ωB97M-V//r2SCAN+rVV10 gives the reaction Al(C2H5)* + F* + C2H6(g) → Al(C2H5)2* + HF(g) at a top Al atom (originally bonded to 5 F) on α-AlF3(01-12) at its fivefold site (1.92 nm² cell) (remark: not checked against measurements; a state may be metastable) an energy of reaction for ligand uptake of 3.92 eV.
r2SCAN gives an O atom (bonded to 3 Ga; 2.93 Å from the defect) at an O vacancy holding two H (charge +2; as one H on metal and a hydroxyl; the missing O was bonded to 2 Ga and 1 Zn; nearest metals Ga at 1.8 Å, Zn at 1.9 Å, Ga at 2.4 Å, In at 2.8 Å and Zn at 3.6 Å) in amorphous InGaZnO4 cooled from the melt at 270 K/ps (remark: not checked against measurements; a learned potential made the glass; includes a lasting rearrangement of the glass; without the cell's charged background, about 0.2 eV higher per unit of positive charge; with the core hole its sign may differ) an initial-state oxygen 1s core-electron binding energy minus its mean value in the film without defects of 1.02 eV and an initial-state O 1s core-level shift (CLS) from the same atom's binding energy in the pristine structure of -0.18 eV.
transition-state theory on rev-vdW-DF2//r2SCAN+rVV10 predicts that the reaction O-H* + Ru(EtCp)2 → O-Ru(EtCp)* + EtCpH (Ru(EtCp)2 = bis(ethylcyclopentadienyl)ruthenium) at a full inhibitor layer of acetylacetone (enol) (bound by Hacac + OH* → C5H7O2* + H2O; 3.6 per nm²) on amorphous Al2O3 surface with an OH density of 7.2 nm⁻² (1.11 nm² cell, gas at 10 Pa) (remark: not checked against measurements; crowded by its periodic images; from a constrained structure, not a true saddle; one patch of a glass that a learned potential made; the slab has a lower form; with estimated vibrations) has a log10 of the first-order rate constant for reaction of the adsorbed species, in s⁻¹, at 250 °C of -32.9.
LAK on r2SCAN geometries gives a Zn atom (bonded to 5 O; to 4 O without the defect; 3.73 Å from the defect) at interstitial H (charge -1; as H on metal; nearest metals Ga at 1.7 Å, Zn at 1.7 Å, Ga at 2.5 Å, Zn at 2.7 Å and Ga at 3.0 Å) in amorphous phase of In-Ga-Zn-O with 1:2:1 cation stoichiometry (remark: such values missed their lab check; a learned potential made the glass; usually not the lowest form at this charge; includes a lasting rearrangement of the glass) a ⁶⁷Zn NMR quadrupolar coupling parameter C_Q of 24.6 MHz.